Simulation summary

Compound, Space group, Case, Method, Remark, Net magnetic moment [μB/atom]
orthorhombic NiFe3B4, Pmn21, "+2.25% (100) biaxial strain, out-of-plane dimension fixed", PBEsol, -, 0.3
cubic Ga2NiLi, Fm-3m, constrained to the LiPtGa2 lattice, PBE, -, 0.0
VS2, -, "ultrathin sheet, biaxially strained in plane by -2.4%", HSE06, doubtful, 0.3
tetragonal CoHf4Sb2, I4/mcm, -, PBE, -, 0.0
B2 ZrCu, -, -, PBE, -, 0.0
HfCrC2, P4/mmm, -, PBEsol, not the ground state, 0.4
rhombohedral FeBi2ScO6, R3, "uniaxial strain ∥ [0001]: +1.5%, transverse dimensions constant", SCAN, not the ground state, 0.5
Li4VH4, I4/m, -, LDA, not the ground state, 0.3
monoclinic Mn2P2O7, P21/c, -0.8% biaxial strain parallel to (001), RPBE, not the ground state, 0.9
B2 CuTi, Pm-3m, CsCl-type input structure, PBE, -, 0.5
trigonal AlCo, P3m1, -, revTPSS, -, 0.6
monoclinic GdBaBr5, C2/c, -, PBE+U, -, 1.0
rhombohedral NiMo, R-3m, constrained to the MoCu lattice, r²SCAN, -, 0.2
tetragonal HfTi3CrN5, I4mm, -, LDA, -, 0.2
tetragonal Ni2CdRb3F9, P4/mmm, -, PBE+U, -, 0.0
triclinic Ni5Mn2Ca2F18, P-1, -, PBE+U, -, 0.1